TaNb₂V₂Mo (Cmmm) by r2SCAN → V/N 16.1 A^3/atom
KRbAuBr₃I (Pm) by SevenNet-l3i5 (machine-learned potential) → E_f -1.15 eV/atom
HfLi₃CuZn (R3m) by r2SCAN → E_f 0.10 eV/atom
TeI₃ (Cm), in the TeBr₃ lattice by PET-MAD-S 1.6+D3(BJ) (machine-learned potential) → lowest optical-branch frequency at the BZ center (negative for an imaginary mode) 37.67 1/cm